DFT results

crystal  system  method  remark  result
unsupported 5-cation-layer Hf0.5Zr0.5O2 (111) slab cleaved from the monoclinic P21/c phase  Hf/Zr in alternate layers, double-sided adsorption, 3 H2O per side, cell area 49 Å²  LDA on r2SCAN+rVV10 geometries  not checked against measurements; sensitive to the arrangement of H  magnitude of the difference between its faces' vacuum levels 0.04 eV
a free-standing (110) film of 5 cation layers cut from polar orthorhombic (Pmn21) HfO2  indexed on a 3.4 × 5.1 × 3.8 Å cell, with 2 H2O taken up on each face per 47 Å² cell  r2SCAN+rVV10  not checked against measurements; sensitive to the arrangement of H  magnitude of the difference between its faces' vacuum levels 0.03 eV; change in ionisation energy from the bare film (from the bulk band edge, mean of both faces) -0.35 eV
substrate-free ZrO2 film with a thickness of 8 cation layers, cut parallel to the (110) plane of the polar Pca21 crystal  polar axis along c, 4 H2O adsorbed on each surface per 37 Å² cell  LDA on r2SCAN+rVV10 geometries  not checked against measurements; some molecules are loosely bound and turn easily; sensitive to the arrangement of H  magnitude of the difference between its faces' vacuum levels 0.00 eV
free-standing β-Ga2O3 (-201) slab (C2/m phase) with 6 cation layers  Miller indices referred to a 12.2 × 3.0 × 5.8 Å cell, 2×1 surface cell, 2 HF adsorbed per 45 Å² cell on each surface  r2SCAN on r2SCAN+rVV10 geometries  not checked against measurements; sensitive to the arrangement of H  magnitude of the difference between its faces' vacuum levels 0.00 eV